DFT results

Calculations on Pd₆Ge₂P in P3 with r²SCAN yield a density ρ of 10.19 g/cm^3, a decomposition energy ΔE_d (compound minus competing phases) of 9 meV per atom, a cohesive energy of 4.49 eV/atom and a density of states at the Fermi energy of 0.18 per eV per atom.
In the lab, Na2MoO4 (cubic, H1_1 type, Fd-3m) shows a density of 3.6 g/cm³. Calculations on Na₂MoO₄ in Cmcm with r²SCAN yield a density ρ of 3.29 g/cm^3, a decomposition energy ΔE_d (compound minus competing phases) of 36 meV per atom and a cohesive energy of 4.94 eV/atom.
With r²SCAN, we obtain for SrMg₂H₆ in P4/mmm a density ρ of 2.07 g/cm^3, a decomposition energy ΔE_d (compound minus competing phases) of 2 meV per atom and a cohesive energy of 2.55 eV/atom.
Calculations on spinel MgAl₂S₄ with r²SCAN yield a density ρ of 2.60 g/cm^3, a decomposition energy ΔE_d (compound minus competing phases) of 19 meV per atom and a cohesive energy of 4.34 eV/atom.
With r²SCAN, we obtain for wolframite-type ScTaO₄ a density ρ of 6.89 g/cm^3, a decomposition energy ΔE_d (compound minus competing phases) of -72 meV per atom and a cohesive energy of 7.35 eV/atom.
Calculations on delafossite AgLuO₂ in R3̄m with r²SCAN yield a density ρ of 8.38 g/cm^3, a decomposition energy ΔE_d (compound minus competing phases) of -4 meV per atom and a cohesive energy of 5.69 eV/atom.
With GGA-PBE, we obtain for Ac₂Ru in I4/mcm a density ρ of 9.75 g/cm^3, a decomposition energy ΔE_d (compound minus competing phases) of 124 meV per atom, a cohesive energy of 4.74 eV/atom and a density of states at the Fermi energy of 1.19 per eV per atom.
Calculations on 1T-Nb₂CS₂ with r2SCAN+D4 yield a density ρ of 5.37 g/cm^3 and a density of states at the Fermi energy of 0.29 per eV per atom.
Calculations on Ni₆InSb in P4/mmm with r²SCAN yield a density ρ of 9.73 g/cm^3, a decomposition energy ΔE_d (compound minus competing phases) of 28 meV per atom, a cohesive energy of 4.20 eV/atom and a density of states at the Fermi energy of 0.55 per eV per atom.
Calculations on Th21As4O36 in P-6 with r²SCAN yield a density ρ of 9.99 g/cm^3, a decomposition energy ΔE_d (compound minus competing phases) of 154 meV per atom and a cohesive energy of 7.65 eV/atom.
Calculations on Ti₃Nb₂Ge₃ in Cm with r²SCAN yield a density ρ of 6.91 g/cm^3, a cohesive energy of 5.47 eV/atom and a density of states at the Fermi energy of 0.56 per eV per atom.
Calculations on ZrCuSi₂ in P4/nmm with r²SCAN yield a density ρ of 5.66 g/cm^3, a decomposition energy ΔE_d (compound minus competing phases) of 23 meV per atom, a cohesive energy of 5.27 eV/atom and a density of states at the Fermi energy of 0.36 per eV per atom.
With GGA-PBEsol, we obtain for CsCl-type MgTl a density ρ of 8.01 g/cm^3 and a density of states at the Fermi energy of 0.38 per eV per atom.
Calculations on pyrochlore Tl₂Mn₂O₇ with r2SCAN+U yield a density ρ of 8.58 g/cm^3 and a decomposition energy ΔE_d (compound minus competing phases) of -29 meV per atom.
Calculations on Cd3Zn in P63/mmc with r²SCAN yield a density ρ of 8.24 g/cm^3, a decomposition energy ΔE_d (compound minus competing phases) of 55 meV per atom, a cohesive energy of 1.12 eV/atom and a density of states at the Fermi energy of 0.23 per eV per atom.
With r²SCAN, we obtain for Li2Er8H8S9 in R-3m a density ρ of 6.98 g/cm^3 and a decomposition energy ΔE_d (compound minus competing phases) of 11 meV per atom.
Measurements on CdIn2O4 (Fd-3m) find a density of 6.92 g/cm³ (spinel, powder). With r2SCAN+rVV10, we obtain for spinel CdIn₂O₄ a density ρ of 6.99 g/cm^3, a decomposition energy ΔE_d (compound minus competing phases) of -7 meV per atom and a cohesive energy of 4.32 eV/atom.
In experiments on KCuZnS2 (tetragonal, I4/mmm), the density is 3.78 g/cm³ (calculated from X-ray cell). Calculations on KCuZnS2 in I-4m2 with r²SCAN yield a density ρ of 3.86 g/cm^3, a decomposition energy ΔE_d (compound minus competing phases) of 21 meV per atom and a cohesive energy of 3.33 eV/atom.
Calculations on YAl2Ge2 in P-3m1 with r²SCAN yield a density ρ of 4.63 g/cm^3, a decomposition energy ΔE_d (compound minus competing phases) of -22 meV per atom, a cohesive energy of 4.30 eV/atom and a density of states at the Fermi energy of 0.29 per eV per atom.
As measured, Y (P63/mmc) has a density of 4.47 g/cm³ (hcp, 293 K) and a cohesive energy of 421.3 kJ/mol (atomisation enthalpy at 298 K). Calculations on hcp Y in P63/mmc with GGA-PBE yield a density ρ of 4.49 g/cm^3, a decomposition energy ΔE_d (compound minus competing phases) of 0 meV per atom, a cohesive energy of 4.19 eV/atom and a density of states at the Fermi energy of 1.93 per eV per atom.
With r2SCAN+rVV10, we obtain for CaZnSe2 in P-4m2 a density ρ of 4.67 g/cm^3 and a cohesive energy of 3.51 eV/atom.
Calculations on Zr2N2Se in P63/mmc with r2SCAN+rVV10 yield a density ρ of 6.32 g/cm^3, a decomposition energy ΔE_d (compound minus competing phases) of -162 meV per atom and a cohesive energy of 6.80 eV/atom.
Calculations on SrAcI₅ in P2/m with r2SCAN+rVV10 yield a density ρ of 4.83 g/cm^3, a decomposition energy ΔE_d (compound minus competing phases) of 90 meV per atom and a cohesive energy of 3.66 eV/atom.
When CoGe (Ni3Sn4 type, C2/m) is measured, the density is 8.24 g/cm³ (pycnometric). Calculations on CoGe in Pnma with r²SCAN yield a density ρ of 8.37 g/cm^3, a decomposition energy ΔE_d (compound minus competing phases) of -84 meV per atom and a cohesive energy of 4.41 eV/atom.
With GGA-PBE, we obtain for Lu5Rh3 in P63/mcm a density ρ of 11.18 g/cm^3, a decomposition energy ΔE_d (compound minus competing phases) of -1 meV per atom, a cohesive energy of 5.50 eV/atom and a density of states at the Fermi energy of 0.86 per eV per atom.
Calculations on Rh₂Pt₃Ga in C2/m with r²SCAN yield a density ρ of 16.32 g/cm^3, a decomposition energy ΔE_d (compound minus competing phases) of 88 meV per atom, a cohesive energy of 5.36 eV/atom and a density of states at the Fermi energy of 0.90 per eV per atom.
Calculations on Y₂PaPO₄ in R3̄m with r²SCAN yield a density ρ of 6.77 g/cm^3, a decomposition energy ΔE_d (compound minus competing phases) of 38 meV per atom and a cohesive energy of 7.10 eV/atom.
With r²SCAN, we obtain for LaPtSi₂ in Cmcm a density ρ of 8.23 g/cm^3, a decomposition energy ΔE_d (compound minus competing phases) of -23 meV per atom, a cohesive energy of 5.84 eV/atom and a density of states at the Fermi energy of 0.33 per eV per atom.
With r²SCAN, we obtain for Lu2ScNi2 in R-3 a density ρ of 8.66 g/cm^3, a decomposition energy ΔE_d (compound minus competing phases) of 16 meV per atom, a cohesive energy of 4.76 eV/atom and a density of states at the Fermi energy of 0.94 per eV per atom.
With r²SCAN, we obtain for La2LuYO6 in P21/c a density ρ of 7.08 g/cm^3, a decomposition energy ΔE_d (compound minus competing phases) of 9 meV per atom and a cohesive energy of 7.11 eV/atom.
With r2SCAN+rVV10, we obtain for AsTe3 in C2 a density ρ of 6.39 g/cm^3, a decomposition energy ΔE_d (compound minus competing phases) of 43 meV per atom and a cohesive energy of 2.58 eV/atom.
With r²SCAN, we obtain for NaHf4PtPb2 in I4/mcm a density ρ of 12.80 g/cm^3, a cohesive energy of 5.08 eV/atom and a density of states at the Fermi energy of 0.47 per eV per atom.